First-principles data

Pd₂Ag₇ in P3̄1m, #162, In at the Ag position (next to 10 Ag and 2 Pd), 1 in every 21 substituted
functional: AM05
remark: doubtful
D(E) averaged from about 0.4 eV below to about 0.4 eV above EF: 0.390 states/eV per atom

HfPdIn in P31m, #157
functional: HSE06
D(E) averaged from about 0.4 eV below to about 0.4 eV above EF: 0.320 states/eV per atom

Hf₃ZrN₂ in C2/m, #12, neutral missing N atom (next to 5 Hf and 1 Zr), calculated in a cell of 36 atoms
functional: PBEsol
D(E) averaged from about 0.4 eV below to about 0.4 eV above EF: 0.673 states/eV per atom

HfTi2Te6 in P-31m, sheet, 1 layer
functional: rVV10
ΔHf: -0.55 eV per atom